Calculated properties

TiGaAl2 intermetallic in I4/mmm, #139 by r2SCAN+rVV10 -> field gradient Vzz at Ga 9.99 10²¹ V/m², asymmetry η of the gradient at Ga 0.00, quadrupole resonance frequency of ⁶⁹Ga 20.65 MHz, quadrupole coupling of ⁶⁹Ga 41.30 MHz